When iron on the yttrium site (Fe_Y) in C-type Y2O3 (charge +1, spin 2, on the Y site with 6 O at a mean 2.28 Å, about Ci symmetry) is calculated with PBEsol on HSE06 geometries, the net unpaired spin on all iron atoms combined is 3.29 electrons, the net unpaired spin on all oxygen atoms combined is 0.66 electrons and the net unpaired spin on all yttrium atoms combined is 0.05 electrons.

When the band of the antisymmetric C-H stretch of CH3 bonded to N (the lower in wavenumber of 2 such; 2 modes per cell) at the reacting site after the step N-Hf(NH2)(NMe2)2* + NH3 → N-Hf(NH2)2(NMe2)* + HNMe2 (earlier: Hf(NMe2)4 binds at N-H and loses NMe2 as HNMe2, then NH3 replaces the grafted group's NMe2 with NH2, releasing HNMe2) on β-Si3N4(0001) with 6.0 NH2 and 6.0 NH per nm² (1.5 nm² cell) is calculated with r²SCAN+rVV10 (remark: such values missed their lab check in r2SCAN+rVV10; the product may have lower forms), the intensity-weighted mean harmonic frequency is 2943 cm⁻¹, the anharmonic vibrational frequency in the Morse approximation is 2804 cm⁻¹ and the harmonic vibrational frequency upon H-to-D isotopic substitution is 2178 cm⁻¹.

We ran ωB97M-V/SMD//B3LYP-D4 on the aqueous cleavage of the Si-O bond of Si(GeH3)3-OH (a cluster model of SiGe) by OH⁻ (3 further explicit waters, etchant at 1 mol/L, associative path) (remark: this method missed its lab check) and found that its E_elec(RC) rel. to isolated reactants is -82.4 kJ mol⁻¹, its electronic energy of TS1 (Si–O bond formation and H transfer) relative to the separated reactants is -24.7 kJ mol⁻¹, its electronic energy ΔE of the addition intermediate referenced to the free reactants is -69.2 kJ mol⁻¹, its electronic energy of the second transition state (Si–O bond breaking with hydrogen transfer) with respect to the isolated reactants is -36.1 kJ mol⁻¹ and its ΔE_elec of the product complex vs. separated reactants is -81.5 kJ mol⁻¹.

When cadmium on the germanium site (Cd_Ge) in rutile GeO2 [P4_2/mnm, no. 136] (lowest-energy structure taken separately for each charge) is calculated with DFT (r2SCAN) (remark: the supercell may bias an open shell's anisotropy; not checked against measurements), the minimum principal component of the elastic dipole tensor for q = 0 (positive = expansive) is 11.6 eV, the P_2 (q = 0), elastic dipole tensor eigenvalue with P_1 ≤ P_2 ≤ P_3 (positive for expansion) is 17.0 eV and the maximum eigenvalue of the elastic dipole tensor P_ij for q = 0 (positive = expansive) is 22.6 eV.

We ran DFT (r2SCAN) on a free-standing (111) slab, 1.19 nm thick, of Ag [Fm-3m, no. 225] (5-atomic-layer slab, ordered O adsorption on the top side at a coverage of 6.9 × 10¹⁴ atoms/cm², conduction along [1-21] at 300 K) (remark: not checked against measurements; magnetic here, unlike the bulk, perhaps spuriously) and found that its width-normalized ballistic conductance is 10.2 G₀/nm, its ballistic conductance per unit area is 0.665 ×10¹⁵ S/m², its ballistic conductance per unit area relative to bulk is 0.766, its σ/σ_bulk (same constant τ) is 0.540, its majority-spin ballistic conductance fraction G_maj/(G_maj + G_min) is 55 % and its ballistic conductance normalized to the clean-film value in the same crystallographic direction is 0.764.

We ran RPBE//r²SCAN+rVV10 on the reaction Fe* + 3 F* + 2 Hhfac(g) → Fe vacancy + FeF(hfac)2(g) + 2 HF(g) at a top Fe atom (originally bonded to 5 F) on fivefold-coordinated site on FeF3(01-12) (lateral cell area of 1.33 nm²) (remark: r2SCAN+rVV10 missed its lab check on which materials etch) and found that its overall energy of reaction per atom etched is 1.96 eV.

When an O atom (neighbours In at 2.16 Å (which has 6 O), In at 2.16 Å (6 O), In at 2.18 Å (6 O)) in amorphous In-Zn-O with In:Zn = 5:1 (pristine, quenched model 5, 1 eV broadening, energies calibrated against the measured ZnO peak) is calculated with r²SCAN with a full core hole (remark: such values missed their lab check; a learned potential made the glass), the O K-edge absorption onset at a cross section of 0.25 Mb is 530.80 eV, the intensity-weighted mean energy of the O K-edge absorption (528–548 eV) is 537.96 eV, the position of the 1st of 2 absorption peaks at the O K edge is 532.6 eV and the position of the 2nd of 2 oxygen K-edge absorption peaks is 537.3 eV.

When the vacancy–yttrium complex (Va_F–Y_Ca) in fluorite CaF2 (charge 0, atom: F with 1 Y at 2.32 Å and 3 Ca at 2.40 to 2.41 Å, 2.3 Å from the defect) is calculated with PBEsol ΔSCF on r²SCAN geometries (remark: such values missed their lab check, which had only other elements), the F 1s core-level binding energy shift from the defect-free crystal is 0.21 eV.

When gaseous Ru(vtms)(CO)4 (name: tetracarbonyl(vinyltrimethylsilane)ruthenium) is calculated with binary-encounter-Bethe (BEB) theory on Hartree-Fock orbitals with an ωB97M-V threshold (remark: not checked against measurements), the maximum total ionisation cross section by electron impact is 30.9 Å² and the peak position of the electron-impact ionization cross section is 82 eV.

When a Mg adatom on Mo(211) is calculated with r²SCAN+rVV10 (remark: this method missed its lab check on barriers; the program warned about an electronic state; the slab's magnetism may be an artefact), the E_a for hopping along the fast-diffusion direction is 0.228 eV.

When the band of the antisymmetric Ru-C stretch of C bonded to O and Ru (mixed with the skeletal bend at C bonded to three C and Ru; 2 modes per cell) at the reacting site after the step Ru(dmbd)(CO)3 → Ru(dmbd)(CO)2* + CO* (dmbd = 2,3-dimethylbutadiene) on adsorbate-free Al(111) (lateral cell size 1.1 nm²) is calculated with r²SCAN+rVV10 (remark: the product may have lower forms), the mean bond distance of the stretching bonds is 1.889 Å, the bond-projected interatomic force constant in Cartesian coordinates is 11.2 eV/Å² and the relative contribution of the named vibration to the band is 40 %.

When a surface Hf atom (bonded to 6 O, and to O of the adsorbate; 1.8 Å below the adsorbate-free surface's top heavy atom) beside the adsorbed product of the step O-SiH2(NHtBu)* + H2O → O-SiH2(OH)* + tBuNH2 (earlier: SiH2(NHtBu)2 binds at O-H and loses NHtBu as tBuNH2) on OH-terminated m-HfO2(-111) (terminal OH: 2.3 nm⁻², bridging OH: 2.3 nm⁻²) (adsorbed at an areal density of 0.76/nm²) is calculated with HSE06 ΔSCF on r²SCAN+rVV10 geometries (remark: its lab check passed, but had no case like this; its calibration, in a metal, may not carry over; the product may have lower forms; less sure for a transition metal in a compound), the E_B(Hf 4f7/2) (adsorbate-free surface E_vac = 0, calibrated to one experimental line) is 21.48 eV.

We ran ωB97X-D3(BJ) on the pre-reaction complex of the gas-phase oxidative addition Ir(Me-amd)(CO)2 + H2O → IrH(Me-amd)(OH)(CO)2 (singlet; Me-amd: N,N'-dimethylacetamidinate) and found that its ΔS(298 K, 1 bar) relative to separated reactants is -128.4 J/(mol K) and its q_Hirshfeld (first reactant fragment) is 0.03 e.

When a surface O atom (bonded to Ga, and to Si of the adsorbate; 0.4 Å below the adsorbate-free surface's top heavy atom; one of 2 alike) beside the adsorbed product of the step O-H* + O-SiCl3* → (O)2SiCl2* + HCl (earlier: SiCl4 binds at O-H and loses Cl as HCl) on OH-terminated amorphous InGaZnO4 (6.9 OH nm⁻²) (adsorbed at an areal density of 0.86/nm²) is calculated with HSE06 ΔSCF on r²SCAN+rVV10 geometries (remark: its lab check passed, but had no case like this; one small patch, and a learned potential made the glass; the surface is metastable, as it has a lower form; the product may have lower forms), the E_B(O 1s) (adsorbate-free surface E_vac = 0, calibrated to one experimental line) is 536.07 eV and the O 1s chemical shift referenced to the substrate's own O 1s line is 1.53 eV.

We ran r²SCAN ΔSCF on an O atom (neighbours Ga at 1.93 Å (which has 4 O), In at 2.17 Å (5 O), In at 2.19 Å (5 O), In at 2.20 Å (5 O); 3.79 Å from the defect) at an O vacancy holding one H (charge +1; as H on metal; the missing O was bonded to 3 In; nearest metals In at 2.0 Å, In at 2.5 Å, In at 3.2 Å, In at 3.3 Å and Ga at 3.5 Å) in amorphous mixed oxide of indium, gallium and zinc in the atomic proportions 3:2:1 (remark: not checked against measurements; a learned potential made the glass; without the cell's charged background, about 0.2 eV higher per unit of positive charge) and found that its O 1s core-level binding energy shift relative to the O average in the defect-free film is 0.62 eV.

When the second transition state in the aqueous cleavage of the Zr-O bond of Zr(OH)3-OSi(OH)3 (a cluster model of a silicate of Zr) by HF with H3O⁺ (3 further explicit waters, etchant at 1 mol/L, its parts already together, a path on which the metal first binds the new group; at this point: 3 H transfers) is calculated with B3LYP-D4/C-PCM, the internuclear distance of the scissile Zr–O bond to the leaving group is 2.216 Å and the imaginary frequency magnitude is 641 cm⁻¹.

We ran r²SCAN on HSE06 geometries on Cd on Ga's site next to interstitial H in zinc-blende GaP [F-43m] (charge -1, spin 1/2, about C3v symmetry, nucleus: Ga with 4 P at 2.35 to 2.37 Å and 1 H at 2.57 Å, 2.57 Å from the atom with the most spin, mean of 3 alike) (remark: this charge is never the stable one; the isotropic part lacks core polarization; in a test radical the isotropic part was over 25% off the all-electron value) and found that its A_iso(⁶⁹Ga) is 465 MHz and its Ga-69 dipolar hyperfine constant A_dip (A∥ = A_iso + 2A_dip) is 9.81 MHz.

When the magnesium–beryllium complex (Mg_In–Be_In) in zinc blende InP (charge 0, Cs symmetry, local vibrational mode: the 3rd highest of 11 found about its light atoms) is calculated with DFT (r2SCAN) (remark: the defect has a further local mode, which wasn't calculated; further local modes may be missing), the fractional contribution of the defect's magnesium atom to the kinetic energy of the mode is 0.51, the kinetic energy fraction of the mode localized on the larger contributor of the 2 P neighbors at 2.47 Å from the defect Mg is 0.23, the kinetic energy fraction of the mode localized on the smaller contributor of the 2 P neighbors at 2.47 Å from the defect Mg is 0.22 and the angle between ⟨110⟩ and the displacement of the defect Mg atom is 1 deg.

We ran transition-state theory with Eckart tunneling on CCSD(T)//ωB97X-D3(BJ) on the gas-phase protolysis Ta(NH2)3Cl2 + NH3 → Ta(NH2)4Cl + HCl (remark: the same calculation in ωB97M-V missed its lab check on rates; its basis overbinds saddles with such heavy atoms, so the barrier is probably too low) and found that its log10 of the bimolecular rate constant in cm³/(molecule·s) at 100 °C (high-pressure limit) is -19.8, its log10 of the bimolecular rate constant in cm³/(molecule·s) at 200 °C (high-pressure limit) is -18.5, its log10 of the bimolecular rate constant in cm³/(molecule·s) at 300 °C (high-pressure limit) is -17.6 and its log10 of the bimolecular rate constant in cm³/(molecule·s) at 400 °C (high-pressure limit) is -16.9.

When Si3N4/GaN(1-100) interface with a nearby nitrogen vacancy (5.2 Å deep in the a-Si3N4 layer measured from interface 2, bonded to 3 Si) is calculated with HISS (remark: one site in one model; a metastable level in HSE06; the same calculation in HSE06 missed its lab check), the thermodynamic charge transition level ε(+1/0) referenced to the GaN valence band maximum is 3.94 eV.

When the etch step CH3Cl(g) → CH3 (on 1 S) + Cl (on 1 Zn) (CH3Cl breaking its C-Cl bond) on bare zinc-blende ZnS(110) (1.22 nm² cell) is calculated with r²SCAN+rVV10, the ZPVE correction to the activation barrier from the adsorbed state is -0.02 eV, the ZPE correction to E_TS (referenced to separated reactants) is 0.01 eV, the ZPE correction to the adsorption energy before reaction is 0.04 eV and the ZPVE correction to ΔE_rxn (product relative to separated reactants) is 0.03 eV.

When N bound to the V vacancy in V2AlC [P6_3/mmc, no. 194] (N coordinated by 3 Al and 2 V) is calculated with r²SCAN+rVV10 on rescaled r²SCAN geometries (remark: not checked against measurements), the interstitial N–vacancy binding energy without zero-point correction (positive = attractive) is 0.12 eV and the N–vacancy binding energy (relative to interstitial N, positive for attraction, with r2SCAN ZPE correction) is 0.12 eV.

When (O2)_i in a-GaZnO (Ga:Zn = 1:2) (at a site beside a void where it rests at charge 0 as a triplet O2 molecule, with O–Zn bonds of 2.46 Å and 2.36 Å) is calculated with DFT (r2SCAN) (remark: a learned potential made the glass; not checked against measurements, and a related check on crystals missed; one site in one model), the E_c − ε(0/-2) is 0.62 eV, the E_c − ε(0/-1) is 0.86 eV and the E_c − ε(-1/-2) is 0.38 eV.

When atomic I adsorbed on Si-terminated PtSi(011) (axes b < a < c) precovered with 15.8 Si per nm² (1.58 nm² cell) is calculated with rev-vdW-DF2 (remark: this method missed its lab check on clean surfaces; the surface itself rearranges; the layer rearranges into a lower form than its reference; the search may have missed a lower arrangement of the layer), the adsorption energy (negative values indicate binding) is -2.76 eV and the weakening of adsorption relative to the clean surface (positive if weaker) is -0.04 eV.

We ran hybrid DFT (HSE06) on the cobalt interstitial (Co_i) in α-Al2O3 [R-3c, no. 167] (charge +1, spin 1, about S6 symmetry, nucleus: Al with 6 O at 1.84 to 2.01 Å and 1 Co at 2.18 Å, 2.18 Å from the atom with the most spin, mean of 2 alike) (remark: the isotropic part lacks core polarization) and found that its isotropic hyperfine parameter a for ²⁷Al is -17.9 MHz and its ²⁷Al anisotropic hyperfine constant b (A∥ = a + 2b) is 0.94 MHz.

We ran DFT (r2SCAN) on a Ga atom (bonded to 4 O; 3.62 Å from the defect) at an O vacancy (charge +2; the missing O was bonded to 1 Ga and 2 Zn; nearest metals Zn at 2.5 Å, Zn at 2.5 Å, Ga at 2.8 Å, Ga at 3.1 Å and Ga at 3.4 Å) in amorphous Ga-Zn-O with Ga:Zn = 1:1 (remark: not checked against measurements; a learned potential made the glass; includes a lasting rearrangement of the glass; without the cell's charged background, about 0.2 eV higher per unit of positive charge; with the core hole its sign may differ) and found that its initial-state Ga 1s binding energy relative to the average for gallium in the defect-free film is -0.04 eV and its defect-induced initial-state shift in the Ga 1s binding energy of the same atom is 0.00 eV.

We ran r²SCAN+rVV10 on a ferroelectric o-phase (Pca21) HfO2 (111) layer between two grounded Ru (0001) contacts (6 cation planes thick, hcp Ru strained to fit the film, abrupt single-domain model, polarization counted from cubic fluorite, with 1/2 H added for each outermost cation at its top interface, polarized toward the top interface, at the interface that the polarization points away from) (remark: not checked against measurements) and found that its areal density of O(film)–Ru(electrode) contacts is 11.1 per nm², its shortest distance from a film oxygen atom to an electrode ruthenium atom is 1.98 Å, its average O(film)–Ru(electrode) bond length is 2.20 Å, its areal density of Hf(film)–Ru(electrode) contacts is 33.4 per nm², its shortest distance from a film hafnium atom to an electrode ruthenium atom is 2.96 Å and its average Hf(film)–Ru(electrode) bond length is 3.44 Å.

When the ALD surface step Ru(CH2CHCHCH2)(CO)3* + O* → Ru(CH2CHCHCH2)(CO)2* + CO2* on Ru(0001) with 10.1 nm⁻² of preadsorbed O (simulation cell of 1.59 nm² in the surface plane) is calculated with harmonic transition-state theory on r²SCAN+rVV10//rev-vdW-DF2 (remark: the same calculation in rev-vdW-DF2 missed its lab check on clean surfaces' barriers; a ligand is bound by another atom than usual; the barrier may be too high, as the path starts above the reactants' lowest state; the barrier may be too low, as DFT didn't follow the whole path; a lower path may have been missed; may be too fast, as any rise to the separated fragments isn't counted), the common logarithm of the rate constant of the forward reaction in s⁻¹ per site, at 200 °C and unit coverages is -9.5, the common logarithm of the rate constant of the forward reaction in s⁻¹ per site, at 300 °C and unit coverages is -5.1 and the common logarithm of the rate constant of the forward reaction in s⁻¹ per site, at 400 °C and unit coverages is -2.0.

When the transition state of the gas-phase ligand exchange SiH3N(CH3)2 + SiCl(CH3)3 → SiH2ClN(CH3)2 + SiH(CH3)3 (singlet path) is calculated with ωB97X-D3(BJ), the interatomic distance R(Si-H) of the incipient bond is 1.65 Å and the Mayer bond order of the incipient Si···H bond is 0.43.

We ran DFT (r2SCAN) on a near-interface Si dangling bond backed by three Si, Al2O3 on Si(001) (0.9 Å into the Si from interface 1, the upper (001) face of Si against Al2O3, total charge -1, reaction: Si-H + H in a bond of the channel → bare Si + H2) (remark: one path at one site in one model; the bonds that change differ from those named; the same calculation in HSE06 missed its lab check) and found that its energy of the initial state relative to the neutral dangling bond alone, H2 in the gas and an electron at the conduction edge of Si is -0.72 eV and its energy of the transition state relative to the neutral dangling bond alone, H2 in the gas and an electron at the conduction edge of Si is 1.25 eV.

We ran ωB97X-D3(BJ) on the reactant complex (RC) of the protolysis MoCl4(g) + CH3CH2OH(g) → Mo(CH3CH2O)Cl3(g) + HCl(g) (spin triplet) and found that its Mo–Cl separation for the bond that undergoes scission in the reaction is 2.26 Å, its Mayer bond order (MBO) of the Mo–Cl bond cleaved during the reaction is 1.02, its H–O separation for the bond that undergoes scission in the reaction is 0.97 Å, its Mayer bond order (MBO) of the H–O bond cleaved during the reaction is 0.94, its Mo-O bond distance (bond that forms during the reaction) is 2.24 Å and its MBO of the Mo–O bond that forms in the reaction is 0.27.

When interstitial carbon close to the interface of SiO2 with the (1-100) face of 4H-SiC (0.6 Å into amorphous SiO2 from interface 2, bonded to 1 O + 1 Si at charge +2 and to 3 Si at charge -2) is calculated with hybrid DFT (HSE06) (remark: one site in one model; this method missed its lab check), the Hubbard U of the defect level, U_eff, with q = +1 as the middle charge state is 1.02 eV.